{"formula": "YbPtGe", "sg": "Pnma", "case": "(010) face, film thickness 6.5 Å", "xc": "DFT (r2SCAN)", "mean NN distance [angstrom]": 2.655, "film thickness (nucleus to nucleus) [angstrom]": 4.597, "minimum interatomic distance [angstrom]": 2.519}
{"formula": "A15 Nb₃Sn", "sg": "Pm3̄n", "case": "Mg replacing Sn (Mg_{Sn}), substitution level 1/8", "xc": "DFT (r2SCAN)", "near-Fermi-level density of states (DOS, window half-width ≈ 0.4 eV) [states/eV per atom]": 1.120}
{"formula": "Mo₁₀Si₅P", "sg": "C2", "case": "neutral antisite Si on the Mo sublattice (Si_{Mo}) (6-fold site), 32 atoms/cell", "xc": "hybrid DFT (HSE06)", "near-Fermi-level density of states (DOS, window half-width ≈ 0.4 eV) [states/eV per atom]": 0.538}
{"formula": "RbVCl₆", "sg": "C2/m", "case": "(010) face, film thickness 17.2 Å", "xc": "DFT (r2SCAN)", "electron affinity [eV]": 6.45}
{"formula": "Mn₃FeB₄", "sg": "Pm", "case": "Pt replacing Fe (Pt_{Fe}), substitution level 1/4", "xc": "hybrid DFT (HSE06)", "near-Fermi-level density of states (DOS, window half-width ≈ 0.4 eV) [states/eV per atom]": 0.248, "spin polarisation near the Fermi level [%]": 12.66, "M_tot per cell [μB]": 38.37, "maximum local spin moment [μB]": 2.943}
{"formula": "Hg₂AsCl₂", "sg": "C2/m", "case": "neutral Cl vacancy defect (Vac_{Cl}) (site 2 of 3), 40-atom supercell, referenced to the pure elements", "xc": "r2SCAN+D3(BJ)-ATM", "remark": "doubtful: a label or description may not fit the structure that was computed", "formation energy E_f [eV]": 2.10}
{"formula": "CoNiCu2", "sg": "R3m", "xc": "hybrid DFT (HSE06)", "remark": "doubtful: it includes the strain energy of another functional's geometry", "E_form [eV/atom]": 0.04}
{"formula": "Ca₅Pt₂", "sg": "C2/c", "case": "(001) face, film thickness 11.2 Å", "xc": "DFT (r2SCAN)", "E_vac − E_F [eV]": 2.88}
{"formula": "V₅Sb₄", "sg": "I4/m", "xc": "DFT-LDA", "near-Fermi-level density of states (DOS, window half-width ≈ 0.4 eV) [states/eV per atom]": 0.768}
{"formula": "MgNi9Ge2", "sg": "P4/mmm", "case": "neutral Ni vacancy (site 1 of 4), 48-atom cell, from the pure elements", "xc": "DFT (r2SCAN)", "formation energy E_f [eV]": 1.41}
{"formula": "RbAlS2", "sg": "C2/c", "xc": "TPSS", "median photon energy hν for optical transitions [eV]": 7.410}
{"formula": "Co₂Pt", "sg": "C2/m", "case": "(100) face, film thickness 15.4 Å", "xc": "DFT (r2SCAN)", "near-Fermi-level density of states (DOS, window half-width ≈ 0.2 eV) [states/eV per atom]": 0.837, "spin polarisation near the Fermi level [%]": -70.70, "maximum local spin moment [μB]": 2.181}
{"formula": "CuI", "sg": "P-3m1", "case": "Te substituting for I, 1 in 18", "xc": "HSE06+D3(BJ)", "remark": "doubtful: the k-mesh, or the interpolation on it, may be too coarse", "calculated largest energy gap near the Fermi level [eV]": 2.137, "experiment": "undoped CuI (sphalerite, F-43m): band gap = 2.95 eV (298 K, direct)"}
{"formula": "YSc₄Pd₅", "sg": "P4/mmm", "case": "(110) face, film thickness 7.0 Å", "xc": "hybrid DFT (HSE06)", "calculated band gap [eV]": 0.00}
{"formula": "Nb₆NiCu", "sg": "I4/mmm", "case": "neutral Cu vacancy defect (Vac_{Cu}), 32 atoms/cell", "xc": "SG4", "near-Fermi-level density of states (DOS, window half-width ≈ 0.4 eV) [states/eV per atom]": 1.009}
{"formula": "Pd₂SnSe₃", "sg": "P3̄", "case": "neutral Pd self-interstitial (Pdᵢ), 36-atom supercell, referenced to the pure elements", "xc": "mBEEF", "remark": "doubtful: it includes the strain energy of another functional's geometry", "formation energy E_f [eV]": -0.31}